Sc2Co2In in P4/mbm / r2SCAN / D_calc 6.17 g/cc / energy above the lowest-energy combination of other phases 96 meV atom⁻¹ / cohesive energy E_c 4.28 eV/atom / electronic density of states at the Fermi level N(E_F) 0.78 per eV per atom
Pd3S4Cl2 in C2/m / r2SCAN+rVV10 / volume per atom 20.2 Å³ per atom
Ca2PdBe3 in P63/mmc / r2SCAN / magnetic moment per atom 0.00 μ_B/atom
K2CoO2 in Cmcm / r2SCAN+rVV10 / volume per atom 18.4 Å³ per atom
LiO2 in P21212, spin-unpolarized / r2SCAN+rVV10 / formation energy -1.01 eV/atom
Ag2CoCl6 in P-1 / r2SCAN+U (remark: the magnetic order is undecided) / magnetic moment per atom 0.56 μ_B/atom
CsRb2As in Fm-3m / r2SCAN / magnetic moment per atom 0.00 μ_B/atom
KAsO3 in P212121 / r2SCAN / D_calc 3.06 g/cc / energy above the lowest-energy combination of other phases 10 meV atom⁻¹ / cohesive energy E_c 4.11 eV/atom
ZnGaBS4 in I-4 / r2SCANh / calculated band-gap energy 3.71 eV
LuFe2Ga8 in I4/mmm / r2SCAN / magnetic moment per atom 0.00 μ_B/atom
Mg12ZrAl16 in I-43m / PBEsol / D_calc 2.44 g/cc / electronic density of states at the Fermi level N(E_F) 0.47 per eV per atom
ordered W0.5Mo0.5O3 in Pc / r2SCAN+U / magnetic moment per atom 0.00 μ_B/atom